Within r²SCAN, TiVFe2Ru4 in P4/mmm is found to have a net magnetic moment of 1.14 μB per atom.
Within r2SCAN+rVV10, Y2PtP2S in Pm is found to have a volume of 19.5 Å³ per atom.
In5Al7O18 in P-31m was studied in HSE06, where its volume equals 10.5 Å³ per atom.
NiInGe in P4/mbm was studied in r²SCAN, where its density equals 8.38 g/cm³, its energy above competing phases equals 120 meV/atom, its cohesive energy equals 3.71 eV/atom and its states at Fermi level equals 0.46 per eV per atom.
NbVS4 in Pmma was studied in r2SCAN+rVV10, where its density equals 4.00 g/cm³, its energy above competing phases equals 41 meV/atom, its cohesive energy equals 5.13 eV/atom and its states at Fermi level equals 0.24 per eV per atom.
MgAuScSiS4 in C2/m was studied in r2SCAN+rVV10, where its volume equals 24.2 Å³ per atom.
MgZrAs2Se6 in Pc was studied in r2SCAN+rVV10, where its net magnetic moment equals 0.00 μB per atom.
The (110) surface of triiron aluminide in Pm-3n was studied in r²SCAN, where its surface energy equals 2.24 J/m².
In2SiO3 in Pmma was studied in r²SCAN, where its volume equals 17.6 Å³ per atom.
W4Fe2Ge in I4/mmm was studied in r²SCAN, where its density equals 14.98 g/cm³, its energy above competing phases equals 57 meV/atom, its cohesive energy equals 6.41 eV/atom and its states at Fermi level equals 0.47 per eV per atom.
Within r²SCAN, the (010) surface of Ti3CrSn8 in C2 is found to have a surface energy of 0.75 J/m².
B20 FeGe in P213 was studied in r²SCAN, where its shear modulus equals 66 GPa and its Young's modulus equals 164 GPa.
The (0001) surface of Ni2FeRuO6 in R3 was studied in r2SCAN+U (remark: may be polar), where its surface energy equals 1.28 J/m².
Within r2SCAN+rVV10, ScMnInBi3 in P3m1 (remark: the magnetic order is undecided) is found to have a largest atomic moment of 4.14 μB, a magnetisation of 0.28 T, a size of the spin polarisation at Fermi level of 7 % and a lead of parallel spins over the best other order of 0.0 meV per magnetic atom.
MnFeC in P63mc was studied in PBEsol, where its formation energy equals 0.00 eV per atom.
W2S5 in R3m was studied in r2SCAN+rVV10, where its formation energy equals -0.59 eV per atom.
Within r²SCAN, Cu2Hf2O5 in P-1 is found to have a volume of 14.5 Å³ per atom.
V3MnO in Pm-3m (spin-unpolarized) was studied in r²SCAN, where its formation energy equals -0.57 eV per atom.
Within r²SCAN, Ca3CuO4 in Pmmm is found to have a largest atomic moment of 0.49 μB, a magnetisation of 0.00 T and a lead of parallel spins over the best other order of -93 meV per magnetic atom.
WSbO5 in Pc was studied in r2SCAN+rVV10, where its formation energy equals -1.98 eV per atom.
HfV4O6 in C2/m was studied in PBEsol+DMFT at 600 K, paramagnetic, where its largest instantaneous local moment along one axis by DMFT equals 2.96 μB, its paramagnet's largest lasting local moment along one axis by DMFT equals 2.87 μB and its gap of the paramagnet by DMFT equals 2.1 eV.
In the lab, ZrAl3 (I4/mmm) shows a density of 4.098 g/cm³ (X-ray density). D023 zirconium trialuminide was studied in r²SCAN, where its density equals 4.15 g/cm³, its energy above competing phases equals -70 meV/atom, its cohesive energy equals 4.64 eV/atom and its states at Fermi level equals 0.24 per eV per atom.
Mn6RhSi in Fm-3m was studied in r²SCAN, where its bulk modulus equals 62 GPa.
Within r2SCAN+rVV10, Pb3CdZn2O6(OH)6 in P21/c is found to have a net magnetic moment of 0.00 μB per atom.